PdBaGe₃ [I4mm] was studied in r2SCAN, where its wavelength (dip in reflectance) equals 690 nm and its reflectance (dip in reflectance) equals 49 %.
Within r2SCAN, La4Ni2Ag3 [P2/m] is found to have a wavelength (dip in reflectance) of 420 nm and a reflectance (dip in reflectance) of 42 %.
Pd₄MgSb₂ [P4/mmm] was studied in r2SCAN, where its wavelength (dip in reflectance) equals 510 nm and its reflectance (dip in reflectance) equals 23 %.
Sc5TiRh6 [Cmmm] was studied in r2SCAN, where its wavelength (dip in reflectance) equals 430 nm and its reflectance (dip in reflectance) equals 34 %.
Within r2SCAN, Ti₄SiC₂Sb [P-6m2] is found to have a wavelength (dip in reflectance) of 430 nm and a reflectance (dip in reflectance) of 40 %.
Zn₅Ca₂Ge₃ [P-4m2] was studied in r2SCAN, where its wavelength (dip in reflectance) equals 530 nm and its reflectance (dip in reflectance) equals 56 %.
Within r2SCAN, Al₂Au₂Sc [I4/mmm] is found to have a wavelength (dip in reflectance) of 570 nm and a reflectance (dip in reflectance) of 54 %.
Ag₄Mg₄La₅ [I4/m] was studied in r2SCAN, where its wavelength (dip in reflectance) equals 390 nm and its reflectance (dip in reflectance) equals 47 %.
Sc3CoRu2Ga3 [P-62m] was studied in r2SCAN, where its wavelength (dip in reflectance) equals 410 nm and its reflectance (dip in reflectance) equals 48 %.
Within r2SCAN+rVV10, Cu(O2)F [C2221] is found to have a wavelength (dip in reflectance) of 690 nm and a reflectance (dip in reflectance) of 49 %.
Within r2SCAN, Ca3Ga8Al3 [Immm] is found to have a wavelength (dip in reflectance) of 720 nm and a reflectance (dip in reflectance) of 61 %.
B20 TcSi was studied in r2SCAN, where its wavelength (dip in reflectance) equals 400 nm and its reflectance (dip in reflectance) equals 40 %.